AlN in the NaCl (B1) structure containing 12.5% lithium and 12.5% tantalum on the metal sites, relaxed lattice parameters and positions (zero stress), one Al36Li6Ta6N48 SQS, no configurational averaging by r²SCAN+rVV10 (remark: not checked against measurements) → unit-cell dimension a 4.115 Å
polar Pca2₁ Hf0.5Zr0.5O2 with cation-site La and anion-site Cl fractions of 6.25% and 3.12% respectively, relaxed lattice parameters and positions (zero stress), one Hf15Zr15La2O62Cl2 SQS, no configurational averaging by LDA (remark: not checked against measurements) → unit-cell dimension a 5.259 Å, b lattice parameter 5.058 Å, c-axis lattice constant 5.070 Å
(111)-oriented BaTiO3/CaTiO3 perovskite superlattice, period of 3 + 1 cation planes, relaxed to zero stress, space group P1, axes apc ≤ bpc ≤ cpc by LDA (remark: not checked against measurements) → length of lattice vector a 3.893 Å, b-axis lattice constant 3.899 Å, c lattice parameter 3.973 Å, V/f.u. 60.31 Å³, average bond angle at anions shared by neighboring octahedra 172.1 °, greatest deviation of any interaxial angle from 90° 0.2 °
polar orthorhombic (Pca21) ZrO2 with Mg on 6.25% of the cation sites and Nb on 12.5% of the cation sites, stress-free, one quasi-random Zr26Nb4Mg2O64 cell by r²SCAN (remark: not checked against measurements) → unit-cell dimension a 5.275 Å, b lattice parameter 5.039 Å, c-axis lattice constant 5.076 Å
sphalerite-type GaN with Li and Hf occupying 12.5% and 25% of the cation sublattice, respectively, relaxed lattice parameters and positions (zero stress), one Ga30Hf12Li6N48 SQS, no configurational averaging by r²SCAN (remark: not checked against measurements) → unit-cell dimension a 4.626 Å
Pca2₁ Hf0.25Zr0.75O2 with 3.12% Mg on cation sites, compensated by vacancies on 1.56% of O sites, relaxed lattice parameters and positions (zero stress), one Zr24Hf7MgO63 SQS, no configurational averaging by HSE06 (remark: not checked against measurements) → unit-cell dimension a 5.255 Å, b lattice parameter 5.050 Å, c-axis lattice constant 5.088 Å
perovskite-type SrHfO3 co-doped on the Hf sublattice with 1 Zn and 2 Nb per 8 formula units, lowest-energy configuration found, zero stress, space group P-1, pseudocubic axes with a ≤ b ≤ c by r²SCAN+rVV10 (remark: not checked against measurements) → length of lattice vector a 4.036 Å, b-axis lattice constant 4.049 Å, c lattice parameter 4.055 Å, V/f.u. 66.25 Å³, average bond angle at anions shared by neighboring octahedra 159.3 °, greatest deviation of any interaxial angle from 90° 0.2 °
layered hexagonal (held flat) AlN with Mg on 8.33% of the cation sites and Ti on 8.33% of the cation sites, clamped to the wurtzite phase's (0001) plane at -1% biaxial strain, one quasi-random Al40Mg4Ti4N48 cell by GGA-PBEsol (remark: not checked against measurements) → unit-cell dimension a 3.124 Å, c-axis lattice constant 4.451 Å
layered hexagonal (held flat) Al0.75Sc0.25N with Zr on 6.25% of the cation sites and compensating vacancies on 2.08% of the cation sites, clamped to the wurtzite phase's (0001) plane at +3% biaxial strain, one quasi-random Al32Sc12Zr3N48 cell by r²SCAN (remark: not checked against measurements) → unit-cell dimension a 3.377 Å, c-axis lattice constant 4.380 Å
rock-salt ZnO doped with 8.33 at.% Mn (cation basis), relaxed lattice parameters and positions (zero stress), one Zn44Mn4O48 SQS, no configurational averaging by LDA (remark: not checked against measurements) → unit-cell dimension a 4.224 Å
zinc blende Al0.75Sc0.25N with As on 8.33% of the anion sites, stress-free, one quasi-random Al36Sc12N44As4 cell by r²SCAN+rVV10 (remark: not checked against measurements) → unit-cell dimension a 4.578 Å
B1 MgO with 1 of its Mg atoms replaced by Zr and 1 Mg site left vacant, in 16 formula units, lowest-energy configuration found, zero stress, space group I4/mmm, pseudocubic axes with a ≤ b ≤ c by LDA (remark: not checked against measurements) → length of lattice vector a 4.190 Å, b-axis lattice constant 4.190 Å, c lattice parameter 4.223 Å, V/f.u. 18.54 Å³